1. clean Si(100)-p(2×2) buckled-dimer surface after addition of 8.5 Cl atoms per nm², recoil ejection of SiCl2 from the surface, single trajectory, recoil energy 6.226 eV, whole SiCl₂ group kicked along the outward surface normal, 2 Si–Si bonds to the surface, group's Si atom 3.57 Å below the topmost atom, 1.18 nm² cell, 0 K: r²SCAN molecular dynamics vertical displacement of SiCl₂ at 401.81 fs 3.52 Å, vertical displacement of SiCl₂ at 489.25 fs 4.01 Å, vertical displacement of SiCl₂ at 572.72 fs 4.51 Å